First-principles data

At the r2SCAN level, the (110) facet of orthorhombic FePtNi2 (space group Pmmm, no. 47) (film thickness 8.4 Å) shows a DOS within ~0.2 eV of E_F of 0.852 states/eV per atom, a spin polarization ratio near the Fermi energy of -60.24 % and a largest local magnetic moment (spin contribution) of 3.256 μ_B.